Crystal; Space group; System; Method; Remark; Result
SiOCH model surface of methylated a-SiO2 (2.8 Si-CH3/nm², 1.4 OH/nm²); -; reaction O-H* + benzaldehyde → O-(benzaldehyde·H)*, 1.45 nm² cell; r2SCAN+rVV10; "not checked against measurements; one patch of a glass that a learned potential made; the slab may have a lower form"; ΔE_rxn (separated reactants → adsorbed products) -0.59 eV
OH-terminated amorphous InGaZnO4 (6.9 OH nm⁻²); -; "reaction O-H* + HfCl4 → O-HfCl3* + HCl at a full inhibitor layer of (dimethylamino)trimethylsilane (bound by SiMe3(NMe2) + H* → SiC3H9* + C2H7N; 3.4 per nm²), less one molecule per cell,, 1.16 nm² cell"; rev-vdW-DF2//r2SCAN+rVV10; "not checked against measurements; from a constrained structure, not a true saddle; one patch of a glass that a learned potential made; the slab has a lower form; the top may be a constrained point on the way into the layer"; "ETS − E(separated reactants) -0.05 eV; ETS(inhibited) − ETS(uninhibited), each at its best site 1.39 eV"
diamond cubic Si; Fd-3m; fluorine in an interstitial position next to a monovacancy, charge 0, spin 1/2, about Cs symmetry; HSE; -; "total spin-up minus spin-down population of the F atoms 0.04 electrons; total spin-up minus spin-down population of the Si atoms 0.96 electrons"
adlayer of chd on Ru/Si-terminated CsCl-type RuSi(110); -; 1.7 nm² cell, chd: 1,3-cyclohexadiene; rev-vdW-DF2; "at best metastable in rev-vdW-DF2; a forced packing, past saturation"; "work function at an adsorbate density of 4.1 nm⁻² 3.21 eV; Bader net charge per adsorbed species (mean) at 4.1/nm² -0.17 e"